Simulation summary

crystal	system	functional	remark	E<sub>bind</sub>(F) referenced to F interstitial 4.9 Å deep in GaN, E<sub>F</sub> at valence-band maximum of GaN, positive for binding [eV]	binding energy (positive if bound) relative to interstitial F 4.9 Å into the GaN, Fermi level at mid-gap of GaN [eV]	binding energy of F (positive for bound) referenced to the F interstitial 4.9 Å deep in GaN, E<sub>F</sub> at the conduction-band minimum of GaN [eV]
V_N–F complex near the Si<sub>3</sub>N<sub>4</sub>/polar GaN interface	N-face GaN(000-1)/Si<sub>3</sub>N<sub>4</sub>, interface no. 2, 6.0 Å on the GaN side	DFT-HSE06	one site in one model; not checked against measurements	4.97	4.62	2.48